Calculated properties

Cr6CN2 (P-31m) / r2SCAN meta-GGA / computed E_gap: 0.00 eV
HgBa2TeO6 (No. 12) / r2SCAN meta-GGA / volume per atom: 15.3 Å3/atom
Cu2ZrSn2S5 (C2/m) / HSE06 hybrid DFT / computed E_gap: 0.73 eV
InIr3La6 (No. 11) / r2SCAN meta-GGA / lanthanum 5d density of states at the Fermi energy per eV per lanthanum atom: 0.65 / lanthanum 4f density of states at the Fermi energy per eV per lanthanum atom: 0.061 / iridium 5d density of states at the Fermi energy per eV per iridium atom: 0.095 / indium 5s density of states at the Fermi energy per eV per indium atom: 0.022 / indium 5p density of states at the Fermi energy per eV per indium atom: 0.65
AlRh2Ca (No. 123) / r2SCAN meta-GGA / volume-normalised absorption cross-section of a small spherical particle in water over 400–700 nm: 24 μm²/μm³ / volume-normalised absorption cross-section of a small spherical particle in water over 700–1350 nm: 5.7 μm²/μm³
C14H8Br6 (No. 2) / r2SCAN+rVV10 / energy spacing of the two uppermost valence bands: 0.11 eV
K3As2Br9 (No. 164) / r2SCAN+rVV10 / me* (DOS): 0.36 m0 / conduction band effective density of states Nc at 300 K: 5.5e+18 cm⁻³ / energy of the next conduction band above the lowest one: 0.77 eV / hole effective mass: 1.0 m0 / m*_DOS,h: 2.8 m0 / effective density of states in the valence band at 300 K: 1.2e+20 cm⁻³
Pd4HfMg3 (No. 139) / r2SCAN meta-GGA / volume per atom: 16.5 Å3/atom